Calculated properties

Compound, Symmetry, System, Theory, Average nearest-neighbor outward relaxation at the defect site [Å], Maximum change in position of a host atom [Å]
MnZn3, P4/mmm, "neutral Mn vacancy, 32-atom cell", DFT-PBE, -0.030, 0.056
zinc-blende indium(III) phosphide, "F-43m, #216", "In_P⁰, 32-atom supercell", DFT-PBE, 0.174, 0.174
Na5ReO6, "C2/m, #12", "V_Na⁰ (site 1 of 3), 36-atom supercell", DFT-PBE, 0.069, 0.339
MoGaAs, "Fmm2, #42", "V_Mo⁰, (110)-oriented, in-plane biaxial strain of +0.8%, supercell size 27 atoms", DFT-PBEsol, -0.010, 0.101
Hf2ZrNbO8, "Amm2, #38", "V_O⁰ (site 5 of 6), 24-atom supercell", DFT-PBEsol, -0.055, 0.384
Cd3Zn3S5Se, "P3m1, #156", "Zn_Cd⁰ (site 3 of 3), 36-atom supercell", DFT-PBEsol, -0.162, 0.174
YSc4N5, "R-3m, #166", "V_Sc⁰ (site 2 of 2), 30-atom supercell", DFT-PBEsol, 0.162, 0.164
WMoS3Se, P3m1, "neutral W vacancy (site 1 of 2), 36-atom cell", PBE+D3(BJ), 0.031, 0.080
Ti2NbMoN4, "P3m1, #156", "Ti_Mo⁰, 32-atom supercell", DFT-PBE, -0.004, 0.027
ordered Ge0.25Si0.75O2, "C2/m, #12", "V_O⁰ (site 1 of 3), 36-atom supercell", DFT-PBE, -0.037, 0.267
tetragonal tungsten disilicide, -, "V_W⁰, (001)-oriented, in-plane biaxial strain of -0.5%, supercell size 27 atoms", DFT-PBEsol, -0.034, 0.049
BaSrHfTiO6, "F-43m, #216", "Sr_Ba⁰, 40-atom supercell", DFT-PBE, -0.030, 0.030
ordered Sn0.5Si0.5O2, "Cmmm, #65", "V_Si⁰, 24-atom supercell", DFT-r2SCAN, 0.210, 0.354
AlBN2, "R3m, #160", "Al_B⁰, 28-atom supercell", DFT-r2SCAN, 0.204, 0.204
NbW2Mo2, "I4mm, #107", "V_W⁰ (8-fold site), 25-atom supercell", DFT-PBE, -0.019, 0.025
Si4N4SeO, Cm, "neutral N vacancy (site 2 of 2), 30-atom cell", DFT-PBEsol, -0.105, 0.273
La2GaAl2As, Imm2, "neutral La-on-Ga antisite, 30-atom cell", DFT-PBEsol, -0.041, 0.448
Zn2SeTe, R3m, "neutral Te-on-Se antisite, 28-atom cell", DFT-r2SCAN, 0.134, 0.151
CdMgS2, P3m1, "neutral S vacancy (next to 3 Cd and 1 Mg), 36-atom cell", DFT-PBE, -0.102, 1.146
Ag2PdO2, "Immm, #71", "Ag_Pd⁰, 35-atom supercell", DFT-r2SCAN, 0.236, 0.249
Ba3SrMo4O16, P1, "neutral O vacancy (site 2 of 16), 24-atom cell", DFT-PBEsol, 0.057, 0.253
InGa2Al3N6, Cm, "neutral Ga-on-Al antisite (site 1 of 3), 36-atom cell", DFT-PBE, 0.053, 0.059
anhydrite (calcium sulphate), -, "V_O⁰ (site 2 of 2), 36-atom supercell", DFT-PBEsol, -0.203, 0.211
CuBiOTe, "P4/nmm, #129", "Bi_Te⁰, 32-atom supercell", DFT-PBE, 0.019, 0.054